DFT results

monoclinic Sn4MgTe5 [C2/m] / DFT-PBEsol / cell length a 7.615 Å / cell length b 4.415 Å / c 18.11 Å
hexagonal IrTi6Ge2 [P-62m], neutral Ge vacancy, supercell of 27 atoms / r2SCAN+SOC / average DOS within approximately ±0.4 eV of the Fermi level 1.088 states/eV per atom
thortveitite-type Sc2Ge2O7, Ge-site Pd, 1 in every 6 substituted / DFT (LDA) (remark: doubtful: it includes the strain energy of another functional's geometry) / substitution energy E_sub 5.55 eV
tetragonal GaIr2CaSi(100) surface [P4/nmm], 8.2 Å thick / DFT-PBEsol / average DOS within approximately ±0.2 eV of the Fermi level 0.445 states/eV per atom
tetragonal GaZn7La2 [P-4m2], neutral Zn vacancy (site 3 of 5), 30-atom supercell, referenced to the pure elements / SevenNet-0 (machine-learned potential) / defect formation enthalpy ΔHf 0.64 eV
tetragonal Al2GaInSb4 [P-42m], In-site Sn, 1 in every 6 substituted / DFT-r2SCAN / average DOS within approximately ±0.4 eV of the Fermi level 0.396 states/eV per atom
Hg3ZnTe4 [Pc] / DFT (LDA) / formation energy per atom -0.13 eV per atom
monoclinic Sr2TeSeV4O16 [C2/m] / DFT-r2SCAN / mean nearest-neighbour (NN) distance of tellurium for a coordination number of 6 2.129 Å / mean nearest-neighbour (NN) distance of selenium for a coordination number of 6 2.013 Å
monoclinic NbVO4(001) surface [C2/m], 6.2 Å thick / DFT-HSE06 / largest on-site spin moment 1.604 Bohr magnetons
hexagonal Fe3Mn3Ge2 [P-6m2], neutral Mn-on-Fe antisite defect, 24-atom supercell, referenced to the pure elements / r2SCAN+rVV10 (remark: doubtful: it includes the strain energy of another functional's geometry) / defect formation enthalpy ΔHf -0.21 eV
monoclinic MoMgF6 [C2/m], two-dimensional structure, 2-layer slab / HLE16 / magnetic moment per atom 0.25 μB/atom
cubic Al4ScY3 [Im-3m] / DFT-HSE06 / calculated bandgap energy 0.00 eV
rhombohedral ZnNiPdSr(11-20) surface [R3m], 8.5 Å thick / DFT-PBEsol / average DOS within approximately ±0.2 eV of the Fermi level 0.476 states/eV per atom
BaCaZnP2 [Cmc21] / HSE12s+SOC / calculated bandgap energy 1.21 eV
tetragonal GaZn3Sr [I4mm] / DFT-r2SCAN / cell length a 4.328 Å / c 10.71 Å
tetragonal Ga3Co4Cr [P4/mmm], neutral Co vacancy (8-fold site), supercell of 32 atoms / TM / average DOS within approximately ±0.4 eV of the Fermi level 0.582 states/eV per atom / spin polarization ratio near the Fermi energy 46.37 % / M_tot per cell 15.15 Bohr magnetons / largest on-site spin moment 1.603 Bohr magnetons
Mg7ZnO8 [R-3m], In substituting for Mg (site 2 of 4), 4.76% In / DFT-HSE06 (remark: doubtful: the moment doesn't fit the electron count, so bands are partly filled on this k-mesh) / calculated largest gap near EF 4.050 eV / calculated HOMO-LUMO gap 0.000 eV / M_tot per cell 0.778 Bohr magnetons / largest on-site spin moment 0.279 Bohr magnetons
ZrCaO3, (010) thin film, ~10 Å thick, indexed on the ordered crystal's axes, outermost Ca replaced by Sr / DFT-HSE06 / calculated bandgap energy 2.17 eV
Tl2PtCl6 [Fm-3m], Ga substituting for Pt, 1 in 4 / DFT-HSE06 / calculated largest gap near EF 2.932 eV / calculated HOMO-LUMO gap 0.000 eV
tetragonal Ga3VNb4(101) surface [I4/mcm], 11.1 Å thick / DFT-HSE06 / calculated bandgap energy 0.00 eV
hexagonal Sc4C2SbTe(11-20) surface [P-6m2], 6.9 Å thick / r2SCAN+SOC / calculated direct band gap 0.822 eV
orthorhombic CdNaRbTe2 [Cccm] / DFT-PBEsol / volume per atom 34.7 Å3/atom
Ag2AuIn [Fm-3m] / v2-sregTM / average DOS within approximately ±0.4 eV of the Fermi level 0.267 states/eV per atom
Hf4ZrSe6Te4 [P3m1], neutral O interstitial, 45-atom cell / r2SCAN+D3(BJ) / average DOS within approximately ±0.4 eV of the Fermi level 0.163 states/eV per atom